First-principles data

[HSE06+D3(BJ)] 3R-molybdenum diselenide: mean atomic volume = 18.8 Å^3/atom